When V2CSb (P63/mmc) ((0001)-plane biaxial strain: +1.5%) is calculated with DFT (PBEsol), the volume per atom is 13.4 Å³/atom. We ran DFT (PBEsol) on Pt4Si5 (I4/mmm) and found that its volume per atom is 14.4 Å³/atom.